DFT results

We ran rev-vdW-DF2 on the reaction CoCp2* → Co(Cp)* + (Cp)* on Co/Si-terminated CoSi(100) (remark: this method missed its lab check; the path may rise further; only an estimate, as no saddle converged) and found that its activation energy from the adsorbed reactant is 1.27 eV and its Ea,app (from the gas-phase reactant) is -0.13 eV.
When a surface Cu atom (bonded to 2 H and 7 Cu; 0.2 Å above the adsorbate-free surface's top heavy atom) beside the adsorbed product of the step H2 → H* + H* (H2 dissociates at a bond to H) on pristine Cu(110) (surface coverage 0.93 nm⁻²) is calculated with RPBE ΔSCF on r2SCAN+rVV10 geometries (remark: the product may have lower forms), the Cu 2p3/2 binding energy (referenced to the Fermi level, calibrated to one measured line) is 932.69 eV and the Cu 2p3/2 binding energy shift relative to the substrate peak is -0.12 eV.
We ran HSE06-D3(BJ)//r2SCAN+rVV10 with a ωB97M-V cluster correction on the etch step (*Ge)SiI3 + I(g) → *Ge• + SiI4(g) (I• breaking the last Si-Ge back bond, from the Si side) on Ge(111) with one H on each top Ge atom (1.25 nm² slab cell) (remark: not checked against measurements; without the halogen atom's spin-orbit coupling) and found that its E_ads before reaction (negative = bound) is -0.27 eV.
We ran LAK on r2SCAN geometries on an O atom (bonded to 4 Zn; 3.08 Å from the defect) at an O vacancy holding two H (charge 0; as two H on metals; the missing O was bonded to 4 Zn; nearest metals Zn at 1.6 Å, Zn at 2.1 Å, Zn at 2.1 Å, Zn at 2.7 Å and Zn at 3.5 Å) in a-Ga-Zn-O (cation ratio Ga:Zn = 1:5) (remark: such values missed their lab check; a learned potential made the glass; includes a lasting rearrangement of the glass; the sign means little, as η is near 1) and found that its nuclear quadrupole coupling constant C_Q of ¹⁷O is -1.61 MHz.
When an O atom (bonded to 4 Zn; 3.89 Å from the defect) at interstitial H (charge -1; as a hydroxyl; nearest metals Zn at 2.4 Å, Zn at 2.5 Å, Zn at 2.7 Å, Zn at 2.8 Å and In at 2.8 Å) in a-In-Zn-O (cation ratio In:Zn = 1:5) is calculated with r2SCAN (remark: not checked against measurements; a learned potential made the glass; it may ionize in a larger cell; metals trap two of the electrons, and in HSE06 such forms are almost never as stable as charge +1; includes a lasting rearrangement of the glass; without the cell's charged background, about 0.2 eV higher per unit of positive charge; with the core hole its sign may differ), the initial-state ΔBE(O 1s) vs. the O mean in the defect-free film is -0.01 eV and the defect-induced initial-state shift in the O 1s binding energy of the same atom is 0.15 eV.
When the solution-phase equilibrium [Hg(C2H3O2)(H2O)3]⁺ ⇄ [Hg(C2H3O2)(OH)(H2O)2] + H⁺ (solvent: water) (ligand, in any protonation state: acetate) is calculated with PBE0-D3(BJ)/SMD//B3LYP-D4 with no outer waters and a literature proton hydration energy (remark: the same calculation in ωB97M-V/SMD missed its lab check; the method's mean absolute error on like measurements is 4.1 log units), the pKa (25 °C) is -0.9.
When the band of the Si-H stretch of SiH bonded to three Si (4 modes per cell) at the reacting site after the step BCl3(g) → BCl2* + Cl* (at two bonded surface atoms (bare Si and bare Si)) on otherwise H-passivated (110) surface of Si (1.3 nm² per periodic cell) is calculated with r2SCAN+rVV10 (remark: not checked against measurements; the product may have lower forms), the out-of-plane IR intensity per cell is 19 km/mol.
When an added O atom (bonded to 1 Al at 1.81 Å and 2 Ga at 1.93 to 1.94 Å; 1.2 Å into the Al0.25Ga0.75N from the interface at the N face (000-1) of Al0.25Ga0.75N) at an N dangling bond (backed by two Ga and one Al) with O in place of the N (charge 0; 1.2 Å into the Al0.25Ga0.75N from the interface at the N face (000-1) of Al0.25Ga0.75N) in a stack of Al2O3-covered Al0.25Ga0.75N(0001) is calculated with r2SCAN ΔSCF on HSE06 geometries (remark: atoms' shifts narrowly missed their lab check; one small model of the interface; the glass has partly ordered; includes this model's interface dipole), the O 1s chemical shift from the average binding energy in the bulk-like region of the amorphous Al2O3 in the absence of the defect is 0.06 eV.